crystal, space group, method, remark, result
Zn₃Zr₅, #193, r²SCAN, -, formation energy from the elements -0.18 eV per atom
PdLi₂F₅, #9, r²SCAN, -, formation energy from the elements -2.29 eV per atom
Al₃AuLa, #107, r²SCAN, -, crystallographic density Dx 6.64 g/cm^3; E_coh 4.35 eV per atom; D(EF) 0.24 per eV per atom
Pt₂RbS₃, #166, HSE06, -, calculated direct band gap 2.17 eV
In₄NaBr₅, #38, r2SCAN+rVV10, -, crystallographic density Dx 4.91 g/cm^3; formation energy with respect to competing phases 61 meV per atom; E_coh 2.80 eV per atom
La₂LiHO₃, #71, HSE06, -, calculated electronic band gap 3.13 eV
PdK₄Se₄, #40, r2SCAN+rVV10, -, net spin moment 0.00 Bohr magnetons per atom
Ca2BrClF2, P4mm, evGW0, -, calculated electronic band gap 8.80 eV
FeBa₄O₅, #1, r2SCAN+U, the magnetic order is undecided, "highest magnetic moment on any atom 3.20 Bohr magnetons; magnetization 0.00 T; lowest energy among non-FM spin configurations, referenced to FM 0.0 meV per magnetic atom"
InTi₃N, #221, PBE, -, formation energy from the elements -0.86 eV per atom
double perovskite Ba2MnWO6, Fm-3m, HSE06, -, calculated direct band gap 3.32 eV; crystallographic density Dx 7.34 g/cm^3
NbOs3B2, P6/mmm, r²SCAN, -, net spin moment 0.00 Bohr magnetons per atom
Li3MnPS, P4/nmm, HSE06, -, calculated electronic band gap 1.83 eV
Rh5Be3Zn2, P4/mmm, r²SCAN, -, modulus of elasticity in shear 93 GPa; elastic modulus 242 GPa
Ti8CoNi9Sn8, P-42m, r²SCAN, -, "highest magnetic moment on any atom 1.63 Bohr magnetons; magnetization 0.00 T; magnitude of the spin polarisation of the Fermi-level density of states 0.0 %; lowest energy among non-FM spin configurations, referenced to FM -6 meV per magnetic atom"
FeMn₅C₃, #10, r²SCAN, -, volume per atom 10.4 Å3/atom
CrOBr, #59, HSE06, -, calculated electronic band gap 2.78 eV
B₅PS₄, #156, HSE06, -, calculated electronic band gap 1.85 eV
Mn₂F₅, #85, r2SCAN+U, -, calculated electronic band gap 1.17 eV
CuTcO4, I-4, r²SCAN, -, volume per atom 20.0 Å3/atom
SnCaBa, #62, mBJ, -, calculated Eg^dir − Eg (mBJ) 0.00 eV
PbSiO₃, #19, HSE06, -, calculated electronic band gap 4.64 eV
CrLaTeO₆, #163, r2SCAN+rVV10, -, formation energy from the elements -2.40 eV per atom
NbOCl₂, #12, HSE06, -, calculated direct band gap 1.74 eV
YbCaCs₂F₆, #225, PBE, -, formation energy from the elements -3.37 eV per atom
ZrRb₂Br₆, #87, GW (G₀W₀@r2SCAN), -, calculated electronic band gap 5.13 eV
CONBr, #8, r2SCAN+rVV10, -, volume per atom 18.2 Å3/atom
CaO₆Br, #9, r²SCAN, -, calculated direct band gap 1.77 eV
FePSe3, R-3, r2SCAN+rVV10, -, crystallographic density Dx 4.82 g/cm^3; formation energy with respect to competing phases -5 meV per atom; E_coh 3.57 eV per atom
NaMg2Pt, Fm-3m, r²SCAN, -, formation energy from the elements -0.43 eV per atom
Ca₂GdO₅B, #12, r²SCAN, -, calculated direct band gap 4.27 eV
CeSr₂O₄, #55, r²SCAN, -, electronic dielectric permittivity εel (r2SCAN meta-GGA) 4.08